{"formula": "tetragonal scheelite BiVO4", "case": "(101) slab, 4.7 Å slab", "xc": "r2SCAN+D3(BJ)-ATM", "ionisation energy [eV]": 6.89}